DFT results

## (10-10) face of beta-Si<sub>3</sub>N<sub>4</sub> carrying 4.5 NH<sub>2</sub> and 4.5 NH groups per square nanometer, etch step (*N)SiF3 + H2O(g) → *NH + SiF3(OH)(g) (H2O breaking the last Si-N back bond; once the site has reacted with 2 HF; the site also has a dative bond to *NH2), simulation cell of 1.32 nm²
RPBE//r2SCAN+rVV10 results
remark: not checked against measurements; the by-product is still bonded
E(adsorbed products) − E(separated reactants): -0.92 eV
energy required to desorb the volatile reaction product: 0.21 eV

## InAs(110) at zero adsorbate coverage, etch step *AsH2 + *AsH → *As + AsH3(g) (AsH3 forming from AsH2 and a neighbouring AsH; once the site has reacted with 3 HBr), surface area of 1.57 nm² per cell
rev-vdW-DF2//r2SCAN+rVV10 results
remark: not checked against measurements; the initial surface may have a lower form
ΔE to the separated products: 0.44 eV
ΔE<sub>rxn</sub> (to adsorbed products): 0.67 eV

## uncovered Al(111) surface, reaction TiCl4 → TiCl3* + Cl* (dissociative adsorption), A = 1.10 nm² per surface cell
rev-vdW-DF2//r2SCAN+rVV10 results
remark: not checked against measurements
energy of the product relative to the separated reactants: -1.04 eV

## Si0.5Ge0.5(100)-(2×1), with one F on each dimer atom, etch step (*Ge)GeF3 + H(g) → *Ge• + GeHF3(g) (H• breaking the last Ge-Ge back bond; once the site has reacted with 2 F2), 1.22 nm² cell
HSE06-D3(BJ)//r2SCAN+rVV10 results
remark: not checked against measurements; one random arrangement of the alloy
reaction energy ΔE = E(separated products) − E(separated reactants): -1.16 eV

## chlorinated monoclinic HfO2(-111), with 9.2 Cl per nm², ligand transfer Cl* + Hacac → acac* + HCl, which hands acac to a top Hf atom (originally bonded to 4 O and 3 Cl), 1.31 nm² cell
HSE06-D3(BJ)//r2SCAN+rVV10 results
remark: not checked against measurements; a far lower form of the product probably exists; includes the strain of a crowded layer
reaction energy ΔE = E(separated products) − E(separated reactants): 0.30 eV
reaction energy to the adsorbed products, referenced to the separated reactants, excluding desorption: -0.11 eV
energy of the desorbed gaseous product relative to its adsorbed state: 0.41 eV

## RuAl(110) with 1.0 F per nm² on its terrace, etch step *RuF + *F → RuF2(g) (the Ru is an adatom, and takes F from the terrace), 1.00 nm² cell
RPBE//r2SCAN+rVV10 results
remark: not checked against measurements; its electronic state is in doubt; r2SCAN+rVV10's magnetism here may be an artefact
ΔE<sub>reaction</sub> (product adsorbed, most stable form found): 0.14 eV

## Ge(110) with one H on each top Ge atom, etch step (*Ge)(*GeH)GeBr2 + Br(g) → (*Ge)GeBr3 + *GeH• (Br• breaking the Ge-Ge chain bond; once the site has reacted with 1 HBr), surface area of 1.36 nm² per cell
RPBE//r2SCAN+rVV10 results
remark: not checked against measurements; other bonds change too; without the halogen atom's spin-orbit coupling
E(product) − E(separated reactants): -2.15 eV

## reaction PF* → F* + P* on Ni/Si-terminated NiSi(010) (axes b < a < c)
optB88-vdW//rev-vdW-DF2 results
remark: not checked against measurements
reaction energy for separately adsorbed reactants and products: -1.40 eV

## AlH(CH<sub>3</sub>)<sub>2</sub>* → AlH(CH<sub>3</sub>)* + CH<sub>3</sub>* on F-precovered, Al-terminated Al<sub>3</sub>Ti(110) (15.0 F/nm²), in-plane cell area 1.4 nm²
optB88-vdW//rev-vdW-DF2 results
remark: this method puts whole depositions too far uphill; the surface itself rearranges; an adsorbed state may be short-lived; the layer rearranges into a lower form than its reference; the layer has a lower arrangement that the search missed; may include a further rebuilding of the surface
reaction energy for separately adsorbed reactants and products: -1.36 eV

## hydroxylated monoclinic ZrO<sub>2</sub>(-111), with 4.5 bridging OH per nm², reaction O-H* + Ta(NMe2)5 → O-Ta(NMe2)4* + HNMe2 (first ligand exchange), in-plane supercell area of 1.33 nm²
HSE06-D3(BJ)//r2SCAN+rVV10 results
remark: not checked against measurements
reaction energy after byproduct desorption, relative to the separated reactants: -1.86 eV
ΔE<sub>rxn</sub> (separated reactants → separated products, best site found): -2.50 eV
ΔE<sub>rxn</sub> from separated reactants to products still adsorbed on the surface: -2.64 eV
energy change on desorption of the product molecule (adsorbed → gas): 0.77 eV

## the reaction SiFI2* → SiFI* + I* on Si-terminated Mo5Si3(110)
optB88-vdW//rev-vdW-DF2 results
remark: not checked against measurements
reaction energy for separately adsorbed reactants and products: -0.99 eV

## the reaction Si3H8* + I* → SiH3SiH2SiH2* + HI* on Si-terminated tetragonal MoSi2(112) precovered with 5.6 I per nm², 1.24 nm² cell
rev-vdW-DF2 results
remark: not checked against measurements; the surface itself rearranges; the layer rearranges into a higher form than its reference, and a lower one may exist; the search may have missed a lower arrangement of the layer
reaction energy for separately adsorbed reactants and products: 0.54 eV

## bare GaN(10-10), reaction Si2Cl6 → SiCl3* + SiCl3* (dissociative adsorption; SiCl3 = trichlorosilyl), 0.99 nm² cell
r2SCAN+rVV10 results
remark: not checked against measurements
energy of reaction from isolated reactants to product: -3.06 eV

## AlClI<sub>3</sub>* → AlClI<sub>2</sub>* + I* on η2-CuAl(001) (Al/Cu-terminated, axis convention b < c < a)
optB88-vdW//rev-vdW-DF2 results
remark: this method puts whole depositions too far uphill
reaction energy for separately adsorbed reactants and products: -0.20 eV

## Langmuir–Hinshelwood step cyclo[C(CHO)CHCHCHCH](a) + O(a) → cyclo[C(CO)CHCHCHCH](a) + OH(a) over Rh(100)
RPBE//rev-vdW-DF2 results
remark: not checked against measurements
reaction energy for separately adsorbed reactants and products: -0.27 eV

## Ru(0001) surface step CH<sub>3</sub>OH(a) → CH<sub>2</sub>OH(a) + H(a) (1.9 MeCp/nm² preadsorbed), in-plane cell area 1.59 nm²
optB88-vdW//rev-vdW-DF2 results
remark: not checked against measurements
reaction energy for separately adsorbed reactants and products: -0.25 eV